the GaHf₃N₂(101̄0) surface (P6₃/mmc) was studied in RPBE (remark: on (10−10), next to Ga and Hf, at a higher saddle than the lowest, with the bond at 1.95 Å), where its transition-state energy for splitting N2 in RPBE equals 1.14 eV.